Calculated properties

tetragonal K$_{2}$CdTiO$_{4}$ (space group I$\bar{4}$) by PBEsol → shear modulus (Hill average) 12.53 GPa, Young's modulus (Hill average) 34.32 GPa, elastic constant C11 98.61 GPa, elastic constant C12 36.03 GPa, elastic constant C13 46.39 GPa
tetragonal K$_{2}$BeO$_{2}$ (space group I4/mmm) by BEEF-vdW → shear modulus (Hill average) 13.03 GPa, Young's modulus (Hill average) 34.01 GPa, elastic constant C11 45.41 GPa, elastic constant C12 14.76 GPa, elastic constant C13 17.95 GPa
N4IBr3Cl4 (space group P-1) by HSE06+D3(BJ) → shear modulus (Hill average) 3.50 GPa, Young's modulus (Hill average) 8.80 GPa, highest zone-centre vibration of the computed cell 2468 cm⁻¹, energy of mixing from NBrCl and NICl in the P-1 structure 1.820 meV/atom, Poisson's ratio (Hill average) 0.259
cubic Zr$_{6}$PtAg (space group Pm$\bar{3}$) by MACE-MPA-0 (machine-learned potential) → shear modulus (Hill average) 32.22 GPa, Young's modulus (Hill average) 88.80 GPa, elastic constant C11 180.0 GPa, elastic constant C12 92.19 GPa, elastic constant C44 26.14 GPa, Poisson's ratio (Hill average) 0.378
InN (space group F-43m) by PBEsol → shear modulus (Hill average) 52.69 GPa, Young's modulus (Hill average) 139.9 GPa, elastic constant C11 172.4 GPa, elastic constant C12 116.4 GPa, elastic constant C44 80.32 GPa, highest zone-centre vibration of the computed cell 560.5 cm⁻¹
Ti4CuZn (space group P4/mmm) by PET-OMat-S (machine-learned potential) → shear modulus (Hill average) 46.54 GPa, Young's modulus (Hill average) 122.1 GPa, elastic constant C11 168.3 GPa, elastic constant C12 55.31 GPa, elastic constant C13 99.18 GPa, elastic constant C33 131.3 GPa
orthorhombic ScMo$_{5}$ (space group Cmmm) by PET-MAD-S 1.6 (machine-learned potential) → shear modulus (Hill average) 91.35 GPa, Young's modulus (Hill average) 234.2 GPa, Poisson's ratio (Hill average) 0.282, longitudinal speed of sound in a polycrystal 5.803 km/s, transverse speed of sound in a polycrystal 3.197 km/s, elastic Debye temperature 418.8 K
Mg2HgZn5Te8 (space group P3m1) by PET-OMat-S+D3(BJ) (machine-learned potential) → shear modulus (Hill average) 16.40 GPa, Young's modulus (Hill average) 43.68 GPa, elastic constant C11 65.75 GPa, elastic constant C12 33.94 GPa, elastic constant C13 27.48 GPa, elastic constant C33 81.04 GPa
tetragonal MgYZr$_{2}$C (space group P4/mmm) by PET-OMAD-S (machine-learned potential) → shear modulus (Hill average) 63.01 GPa, Young's modulus (Hill average) 155.7 GPa, elastic constant C11 216.6 GPa, elastic constant C12 59.08 GPa, elastic constant C13 39.82 GPa, elastic constant C33 180.2 GPa
tetragonal MgAg$_{2}$TiS$_{4}$ (space group I$\bar{4}$) by MACE-MPA-0 (machine-learned potential) → shear modulus (Hill average) 14.33 GPa, Young's modulus (Hill average) 39.11 GPa, elastic constant C11 60.47 GPa, elastic constant C12 41.79 GPa, elastic constant C13 42.79 GPa, elastic constant C33 57.49 GPa
delafossite AgAlO2 (space group R-3m) by PBEsol → shear modulus (Hill average) 65.29 GPa, Young's modulus (Hill average) 173.8 GPa, elastic constant C11 303.8 GPa, elastic constant C12 85.94 GPa, elastic constant C13 73.51 GPa
Zn2SbBr (space group P-4m2) by PET-OMAD-S (machine-learned potential) → shear modulus (Hill average) 17.59 GPa, Young's modulus (Hill average) 44.84 GPa, elastic constant C11 78.98 GPa, elastic constant C12 15.79 GPa, elastic constant C13 25.52 GPa, elastic constant C33 31.89 GPa
orthorhombic CaSn$_{2}$ (space group Cmcm) by MACE-MPA-0 (machine-learned potential) → shear modulus (Hill average) 8.70 GPa, Young's modulus (Hill average) 23.95 GPa, Poisson's ratio (Hill average) 0.377, longitudinal speed of sound in a polycrystal 2.818 km/s, transverse speed of sound in a polycrystal 1.254 km/s, elastic Debye temperature 139.1 K
rhombohedral CaPbSSe (space group R3m) by PET-OMAD-S (machine-learned potential) → shear modulus (Hill average) 28.06 GPa, Young's modulus (Hill average) 71.13 GPa, elastic constant C11 82.27 GPa, elastic constant C12 25.93 GPa, elastic constant C13 40.54 GPa, elastic constant C33 81.89 GPa
monoclinic Ir$_{2}$Cu$_{2}$Ag (space group C2/m) by PET-OMat-S (machine-learned potential) → shear modulus (Hill average) 76.99 GPa, Young's modulus (Hill average) 201.9 GPa, Poisson's ratio (Hill average) 0.311, longitudinal speed of sound in a polycrystal 4.407 km/s, transverse speed of sound in a polycrystal 2.307 km/s, elastic Debye temperature 317.1 K
tetragonal Li$_{2}$MgHgBi$_{2}$ (space group P$\bar{4}$m2) by PBEsol → shear modulus (Hill average) 15.95 GPa, Young's modulus (Hill average) 41.54 GPa, elastic constant C11 59.52 GPa, elastic constant C12 20.46 GPa, elastic constant C13 26.13 GPa, elastic constant C33 50.96 GPa
orthorhombic Cd$_{6}$STe$_{5}$ (space group C222) by Stillinger-Weber (force field) → shear modulus (Hill average) 22.08 GPa, Young's modulus (Hill average) 56.95 GPa, Poisson's ratio (Hill average) 0.290, longitudinal speed of sound in a polycrystal 3.600 km/s, transverse speed of sound in a polycrystal 1.958 km/s, elastic Debye temperature 204.2 K
triclinic Cd$_{2}$Hg$_{4}$TeS$_{3}$Se$_{2}$ (space group P1) by PET-OMAD-S (machine-learned potential) → shear modulus (Hill average) 14.15 GPa, Young's modulus (Hill average) 38.92 GPa, highest zone-centre vibration of the computed cell 272.6 cm⁻¹, energy of mixing from CdHg2S2Se and CdHg2Te2Se in the Cmc21 structure 8.657 meV/atom, Poisson's ratio (Hill average) 0.375, longitudinal speed of sound in a polycrystal 3.169 km/s
orthorhombic Ga$_{4}$PAsSb$_{2}$ (space group Pmm2) by LDA → shear modulus (Hill average) 40.32 GPa, Young's modulus (Hill average) 100.7 GPa, Poisson's ratio (Hill average) 0.249, Vickers hardness (empirical estimate) 6.088 GPa, longitudinal speed of sound in a polycrystal 4.730 km/s
LaScIn2N4 (space group C2/m) by PET-OMat-S+D3(BJ) (machine-learned potential) → shear modulus (Hill average) 63.62 GPa, Young's modulus (Hill average) 165.0 GPa, Poisson's ratio (Hill average) 0.297, longitudinal speed of sound in a polycrystal 5.569 km/s, transverse speed of sound in a polycrystal 2.993 km/s, elastic Debye temperature 415.6 K
orthorhombic ZrIrCu (space group Cmcm) by SevenNet-0 (machine-learned potential) → shear modulus (Hill average) 33.35 GPa, Young's modulus (Hill average) 93.12 GPa, Poisson's ratio (Hill average) 0.396, longitudinal speed of sound in a polycrystal 4.093 km/s, transverse speed of sound in a polycrystal 1.699 km/s, elastic Debye temperature 224.2 K
LaAl2LuO6 (space group P3m1) by MACE-MPA-0 (machine-learned potential) (remark: doubtful: the cell is unstable against strain in DFT) → shear modulus (Hill average) 23.84 GPa, Young's modulus (Hill average) 64.83 GPa, elastic constant C11 203.4 GPa, elastic constant C12 107.8 GPa, elastic constant C13 45.68 GPa, elastic constant C33 59.86 GPa
cubic SrMgIn$_{2}$ (space group Fm$\bar{3}$m) by LDA → shear modulus (Hill average) 14.88 GPa, Young's modulus (Hill average) 39.84 GPa, elastic constant C11 59.76 GPa, elastic constant C12 31.79 GPa, elastic constant C44 15.51 GPa, Poisson's ratio (Hill average) 0.339
orthorhombic NbRuRhPt (space group Pmmm) by PET-OMAD-S (machine-learned potential) → shear modulus (Hill average) 157.0 GPa, Young's modulus (Hill average) 390.9 GPa, Poisson's ratio (Hill average) 0.245, longitudinal speed of sound in a polycrystal 5.750 km/s, transverse speed of sound in a polycrystal 3.341 km/s, elastic Debye temperature 452.4 K
Mg2Hg5Te7 (space group R3m) by PBEsol → shear modulus (Hill average) 13.14 GPa, Young's modulus (Hill average) 35.53 GPa, elastic constant C11 62.43 GPa, elastic constant C12 32.11 GPa, elastic constant C13 26.94 GPa, elastic constant C33 64.02 GPa
pyrite-type OsSe$_{2}$ by PET-OMAD-S (machine-learned potential) → shear modulus (Hill average) 98.42 GPa, Young's modulus (Hill average) 244.9 GPa, elastic constant C11 325.0 GPa, elastic constant C12 76.74 GPa, elastic constant C44 84.22 GPa, highest zone-centre vibration of the computed cell 265.8 cm⁻¹
orthorhombic W$_{3}$VC$_{4}$ (space group Amm2) by PET-MAD-S 1.6 (machine-learned potential) → shear modulus (Hill average) 246.3 GPa, Young's modulus (Hill average) 584.2 GPa, Poisson's ratio (Hill average) 0.186, longitudinal speed of sound in a polycrystal 6.944 km/s, transverse speed of sound in a polycrystal 4.312 km/s, elastic Debye temperature 652.7 K
monoclinic ordered In$_{3}$Se$_{1.5}$S$_{0.5}$ (space group Pm) by PET-OMAD-S (machine-learned potential) → shear modulus (Hill average) 16.35 GPa, Young's modulus (Hill average) 43.31 GPa, highest zone-centre vibration of the computed cell 176.4 cm⁻¹, energy of mixing from In3Se2 and In3S2 in the R-3m structure 2.987 meV/atom, Poisson's ratio (Hill average) 0.325, longitudinal speed of sound in a polycrystal 3.158 km/s
tetragonal NbGe$_{2}$ (space group I4/mmm) by PET-OMat-S (machine-learned potential) → shear modulus (Hill average) 80.53 GPa, Young's modulus (Hill average) 199.2 GPa, elastic constant C11 178.7 GPa, elastic constant C12 127.5 GPa, elastic constant C13 67.50 GPa, elastic constant C33 253.1 GPa
monoclinic TaTiMo$_{10}$ (space group C2/m) by EAM (force field) → shear modulus (Hill average) 111.3 GPa, Young's modulus (Hill average) 289.4 GPa, highest zone-centre vibration of the computed cell 298.3 cm⁻¹, energy of mixing from TiMo5 and TaMo5 in the Cmmm structure -3.204 meV/atom, Poisson's ratio (Hill average) 0.300, longitudinal speed of sound in a polycrystal 6.140 km/s
monoclinic HgTlInSnBr$_{4}$ (space group Cm) by PET-MAD-S 1.6 (machine-learned potential) → shear modulus (Hill average) 8.00 GPa, Young's modulus (Hill average) 20.62 GPa, Poisson's ratio (Hill average) 0.288, longitudinal speed of sound in a polycrystal 2.124 km/s, transverse speed of sound in a polycrystal 1.158 km/s, elastic Debye temperature 119.5 K
orthorhombic CsRbCaBrI$_{3}$ (space group Imm2) by PET-MAD-S 1.6 (machine-learned potential) → shear modulus (Hill average) 5.89 GPa, Young's modulus (Hill average) 15.29 GPa, Poisson's ratio (Hill average) 0.298, longitudinal speed of sound in a polycrystal 2.376 km/s, transverse speed of sound in a polycrystal 1.275 km/s, elastic Debye temperature 117.4 K